Calculated properties

Formula; Symmetry; Case; Theory; Remark; Result
HgAsO3; P-31m; -; r2SCAN meta-GGA; -; formation energy -1.05 eV per atom
Hg2AlSBr2; P-1; -; HSE06 hybrid DFT; -; calculated least direct gap 2.36 eV
NaZrS2; R-3m; -; r²SCAN+rVV10; -; formation energy -1.76 eV per atom
barium iodide; Fm-3m; -; DD-r²SCANH with spin-orbit coupling; -; calculated band gap 5.49 eV
YPt2B; P6222; -; r²SCAN, for the best-conducting or the mean polarisation; -; energy of the lowest plasmon for the best-conducting or the mean polarisation 12.06 eV
perovskite ErScO3; -; -; r2SCAN meta-GGA; 4f levels left out; calculated band gap 5.14 eV
Th2CH3; P-3m1; -; r2SCAN meta-GGA; -; phonon-limited resistivity at 300 K 61.4 μΩ cm
Hf2Ta5Ag; P4/mmm; -; r2SCAN meta-GGA; -; formation energy 0.01 eV per atom
MoO2Br2; Cc; -; r²SCAN+rVV10 with independent particles and HSE06's gap, at long wavelengths; -; "long-wave birefringence by independent particles 0.607; long-wave refractive index by independent particles 2.49"
LiFeAl2; P4/mmm; -; DFT-LDA; -; repulsion by spin fluctuations μₛ 0.43
Ni5PdGaTe2; I4mm; -; r2SCAN meta-GGA; -; volume 15.4 Å³ per atom
Ca2Cu3Ga; Cm; -; r2SCAN meta-GGA; -; formation energy -0.22 eV per atom
ZnSe9; C2; -; r²SCAN+rVV10; -; magnetic moment 0.00 μB per atom
Cd7Se6Br2; P-4m2; -; HSE06 hybrid DFT; -; calculated least direct gap 1.79 eV
ThAsN; I4/mmm; -; r2SCAN meta-GGA; -; "density 8.42 g/cm³; energy above competing phases 38 meV/atom; cohesive energy 6.04 eV/atom; states at Fermi level 0.24 per eV per atom"
Sr2AgBiS4; Cmmm; -; r2SCAN meta-GGA; without LO-TO splitting; highest zone-center phonon 276 cm⁻¹
Li2CaTa2O7; I4/mmm; -; HSE06 hybrid DFT; -; volume 11.7 Å³ per atom
Lu4ReTe2; I4/mcm; wavelength: 633, thickness: 10; r²SCAN+rVV10; -; "yellowness b* 1; chroma C* 5; share of sunlight that a flat surface absorbs 58 %; transmittance of daylight through a film 10 nm thick 35 %; width of the hyperbolic range of photon energy 0.44 eV; contrast of the reflectance between polarisations at 633 nm 6 points"
K2LiNbO4; Pca21; -; r2SCAN meta-GGA; -; volume 16.2 Å³ per atom
PrOsIrB2; Fdd2; -; r2SCAN meta-GGA; -; formation energy -0.70 eV per atom
BaPd2Sn2; P4/nmm; -; DFT (PBEsol); -; magnetic moment 0.00 μB per atom
Ge2As; R-3m; -; r²SCAN+rVV10; -; formation energy 0.00 eV per atom
Na4CdO3; Imm2; temperature: 300, carriers: electrons, doping: 19; r2SCAN meta-GGA; -; "polar phonon's effective energy 41 meV; longitudinal modulus, as AMSET was given it 97 GPa"
CsRbNb2O6; R3m; -; HSE06 hybrid DFT; -; calculated least direct gap 4.39 eV